Calculated properties

Fe3Au2 (I4/mmm, no. 139) | DFT-r2SCAN | zz component of the Au electric-field-gradient tensor in its principal axis system: -5.34 ×10²¹ V/m² | asymmetry parameter of the electric field gradient at Au: 0.11 | Au quadrupolar coupling magnitude: 70.6 MHz | highest pure quadrupole resonance frequency of gold: 35.4 MHz
Hg2As3Cl (C2/c, no. 15) | r2SCAN+rVV10 | zz component of the Hg electric-field-gradient tensor in its principal axis system: -58.2 ×10²¹ V/m² | asymmetry parameter of the electric field gradient at Hg: 0.11 | Hg quadrupolar coupling magnitude: 545 MHz | highest pure quadrupole resonance frequency of mercury: 273 MHz
Gd3Ni2Hg2 (Cmmm, no. 65) | DFT-r2SCAN | zz component of the Hg electric-field-gradient tensor in its principal axis system: -12.4 ×10²¹ V/m² | asymmetry parameter of the electric field gradient at Hg: 0.31
Nb2NiIr (P4/mmm) | DFT-r2SCAN | zz component of the Ir electric-field-gradient tensor in its principal axis system: -4.40 ×10²¹ V/m² | asymmetry parameter of the electric field gradient at Ir: 0.00 | Ir quadrupolar coupling magnitude: 86.8 MHz | highest pure quadrupole resonance frequency of iridium: 43.4 MHz
SrCuAu2 (R-3m, no. 166) | DFT-r2SCAN | zz component of the Au electric-field-gradient tensor in its principal axis system: 20.1 ×10²¹ V/m² | asymmetry parameter of the electric field gradient at Au: 0.00 | Au quadrupolar coupling magnitude: 266 MHz | highest pure quadrupole resonance frequency of gold: 133 MHz
Pd2Ag8Au (C2/m) | DFT-r2SCAN | zz component of the Au electric-field-gradient tensor in its principal axis system: -0.91 ×10²¹ V/m² | asymmetry parameter of the electric field gradient at Au: 0.46
HgCd2Se3 (Cc, no. 9) | r2SCAN+rVV10 | zz component of the Hg electric-field-gradient tensor in its principal axis system: -0.43 ×10²¹ V/m² | asymmetry parameter of the electric field gradient at Hg: 0.15 | Hg quadrupolar coupling magnitude: 3.99 MHz | highest pure quadrupole resonance frequency of mercury: 2.00 MHz
V2CoRh9 (P4/mmm, no. 123) | DFT-r2SCAN | zz component of the V electric-field-gradient tensor in its principal axis system: -0.04 ×10²¹ V/m² | zz component of the Co electric-field-gradient tensor in its principal axis system: -4.28 ×10²¹ V/m² | asymmetry parameter of the electric field gradient at Co: 0.27 | Co quadrupolar coupling magnitude: 43.5 MHz | highest pure quadrupole resonance frequency of cobalt: 9.25 MHz
Y4Ni3Pt (Pmm2) | DFT-r2SCAN | zz component of the Pt electric-field-gradient tensor in its principal axis system: 17.6 ×10²¹ V/m² | asymmetry parameter of the electric field gradient at Pt: 0.21
Ba2Ni (C2/m) | r2SCAN+rVV10 | zz component of the Ni electric-field-gradient tensor in its principal axis system: 1.21 ×10²¹ V/m² | asymmetry parameter of the electric field gradient at Ni: 0.19 | Ni quadrupolar coupling magnitude: 4.74 MHz | highest pure quadrupole resonance frequency of nickel: 2.39 MHz
La2RhIrGa4 (Amm2, no. 38) | DFT-r2SCAN | zz component of the Ir electric-field-gradient tensor in its principal axis system: 25.6 ×10²¹ V/m² | asymmetry parameter of the electric field gradient at Ir: 0.44 | Ir quadrupolar coupling magnitude: 506 MHz | highest pure quadrupole resonance frequency of iridium: 261 MHz
AuAsP2O8 (C2/m, no. 12) | DFT-r2SCAN | zz component of the Au electric-field-gradient tensor in its principal axis system: -27.6 ×10²¹ V/m² | asymmetry parameter of the electric field gradient at Au: 0.10 | Au quadrupolar coupling magnitude: 364 MHz | highest pure quadrupole resonance frequency of gold: 183 MHz
Ca4AuSn8 (Pmm2, no. 25) | DFT-r2SCAN | zz component of the Au electric-field-gradient tensor in its principal axis system: -3.34 ×10²¹ V/m² | asymmetry parameter of the electric field gradient at Au: 0.26 | Au quadrupolar coupling magnitude: 44.2 MHz | highest pure quadrupole resonance frequency of gold: 22.3 MHz
Sr8Pt2Au (C2/m, no. 12) | DFT-r2SCAN | zz component of the Pt electric-field-gradient tensor in its principal axis system: -7.21 ×10²¹ V/m² | asymmetry parameter of the electric field gradient at Pt: 0.02 | zz component of the Au electric-field-gradient tensor in its principal axis system: -8.62 ×10²¹ V/m² | asymmetry parameter of the electric field gradient at Au: 0.55 | Au quadrupolar coupling magnitude: 114 MHz | highest pure quadrupole resonance frequency of gold: 59.8 MHz
SrPt3Zn2 (P6/mmm) | DFT-r2SCAN | zz component of the Pt electric-field-gradient tensor in its principal axis system: -25.6 ×10²¹ V/m² | asymmetry parameter of the electric field gradient at Pt: 0.17
Li2PtAl2 (R-3m, no. 166) | DFT-r2SCAN | zz component of the Pt electric-field-gradient tensor in its principal axis system: 10.5 ×10²¹ V/m² | asymmetry parameter of the electric field gradient at Pt: 0.00
GeIrTe4 (C2/m, no. 12) | r2SCAN+rVV10 | zz component of the Ir electric-field-gradient tensor in its principal axis system: 7.69 ×10²¹ V/m² | asymmetry parameter of the electric field gradient at Ir: 0.62
Ba2AgAu6Si (R-3m, no. 166) | DFT-r2SCAN | zz component of the Au electric-field-gradient tensor in its principal axis system: -24.4 ×10²¹ V/m² | asymmetry parameter of the electric field gradient at Au: 0.07 | Au quadrupolar coupling magnitude: 323 MHz | highest pure quadrupole resonance frequency of gold: 161 MHz
Li2HgPdBr6 (P1, no. 1) | r2SCAN+rVV10 | zz component of the Hg electric-field-gradient tensor in its principal axis system: -41.0 ×10²¹ V/m² | asymmetry parameter of the electric field gradient at Hg: 0.07 | Hg quadrupolar coupling magnitude: 383 MHz | highest pure quadrupole resonance frequency of mercury: 192 MHz
K3AuS2 (R-3c, no. 167) | r2SCAN+rVV10 | zz component of the Au electric-field-gradient tensor in its principal axis system: -61.3 ×10²¹ V/m² | asymmetry parameter of the electric field gradient at Au: 0.00
KBiHg2F8 (Pmmm, no. 47) | DFT-r2SCAN | zz component of the Hg electric-field-gradient tensor in its principal axis system: 4.76 ×10²¹ V/m² | asymmetry parameter of the electric field gradient at Hg: 0.97 | Hg quadrupolar coupling magnitude: 44.6 MHz | highest pure quadrupole resonance frequency of mercury: 25.5 MHz
MnRhPtCu (Pmmm, no. 47) | DFT-r2SCAN | zz component of the Pt electric-field-gradient tensor in its principal axis system: 6.11 ×10²¹ V/m² | asymmetry parameter of the electric field gradient at Pt: 0.69 | asymmetry parameter of the electric field gradient at Cu: 0.08
Cu4AuAl (C2/m, no. 12) | DFT-r2SCAN | zz component of the Au electric-field-gradient tensor in its principal axis system: 6.52 ×10²¹ V/m² | asymmetry parameter of the electric field gradient at Au: 0.59 | Au quadrupolar coupling magnitude: 86.2 MHz | highest pure quadrupole resonance frequency of gold: 45.5 MHz
Ba5Os3O15Cl (P63cm) | DFT-r2SCAN | zz component of the Os electric-field-gradient tensor in its principal axis system: 63.9 ×10²¹ V/m² | asymmetry parameter of the electric field gradient at Os: 0.02 | Os quadrupolar coupling magnitude: 1328 MHz | highest pure quadrupole resonance frequency of osmium: 664 MHz
RhAu2Zn8 (C2/m, no. 12) | DFT-r2SCAN | zz component of the Au electric-field-gradient tensor in its principal axis system: 9.16 ×10²¹ V/m² | asymmetry parameter of the electric field gradient at Au: 0.12 | Au quadrupolar coupling magnitude: 121 MHz | highest pure quadrupole resonance frequency of gold: 60.8 MHz
LaY2Bi2 (P4/mbm, no. 127) | r2SCAN+rVV10 | zz component of the Bi electric-field-gradient tensor in its principal axis system: -13.7 ×10²¹ V/m² | asymmetry parameter of the electric field gradient at Bi: 0.66 | Bi quadrupolar coupling magnitude: 139 MHz | highest pure quadrupole resonance frequency of bismuth: 22.4 MHz
HfZnGa (Imma, no. 74) | DFT-r2SCAN | zz component of the Hf electric-field-gradient tensor in its principal axis system: 1.87 ×10²¹ V/m² | asymmetry parameter of the electric field gradient at Hf: 0.39 | Hf quadrupolar coupling magnitude: 153 MHz | highest pure quadrupole resonance frequency of hafnium: 32.2 MHz
K3Au3Bi2 (R-3m) | r2SCAN+rVV10 | zz component of the Au electric-field-gradient tensor in its principal axis system: -33.0 ×10²¹ V/m² | asymmetry parameter of the electric field gradient at Au: 0.36 | Au quadrupolar coupling magnitude: 437 MHz | highest pure quadrupole resonance frequency of gold: 223 MHz
Sc5PtAg4 (P4/mmm) | DFT-r2SCAN | zz component of the Pt electric-field-gradient tensor in its principal axis system: -5.66 ×10²¹ V/m² | asymmetry parameter of the electric field gradient at Pt: 0.00
Hf2Pd9Pt (P4/mmm, no. 123) | DFT-r2SCAN | zz component of the Hf electric-field-gradient tensor in its principal axis system: -0.94 ×10²¹ V/m² | Hf quadrupolar coupling magnitude: 76.4 MHz | highest pure quadrupole resonance frequency of hafnium: 16.4 MHz | zz component of the Pt electric-field-gradient tensor in its principal axis system: -5.25 ×10²¹ V/m² | asymmetry parameter of the electric field gradient at Pt: 0.00
Fe2PtGa (P4/mmm) | DFT-r2SCAN | zz component of the Pt electric-field-gradient tensor in its principal axis system: -18.0 ×10²¹ V/m² | asymmetry parameter of the electric field gradient at Pt: 0.00
Ba4TiIrO8 (Cmmm, no. 65) | DFT-r2SCAN | zz component of the Ir electric-field-gradient tensor in its principal axis system: -29.2 ×10²¹ V/m² | asymmetry parameter of the electric field gradient at Ir: 0.84